{"formula": "amorphous SiO2 with 4.1 OH per nm²", "case": "MoCl5 adsorbed on a full inhibitor layer of trimethoxy(propyl)silane (bound by Si(nPr)(OMe)3 + H* → SiC5H13O2* + CH4O; 2.8 per nm²), less one molecule per cell,, 1.45 nm² cell", "xc": "transition-state theory on HSE06-D3(BJ)//r²SCAN+rVV10", "remark": "not checked against measurements; one patch of a glass that a learned potential made; the slab has a lower form; with estimated vibrations", "Arrhenius desorption activation energy of the intact molecule at 400 °C [eV]": 1.17, "log10 of the first-order rate constant for molecular desorption in s⁻¹ at 250 °C": 6.7, "log10 of the first-order rate constant for molecular desorption in s⁻¹ at 400 °C": 9.2, "log10 of the first-order rate constant for molecular desorption in s⁻¹ at 550 °C": 10.8}